Simulation summary

When Ti3Cu2Ga (space group P4/mmm) is calculated with HSE (remark: doubtful: it includes the strain energy of another functional's geometry), the energy of formation is -0.14 eV per atom.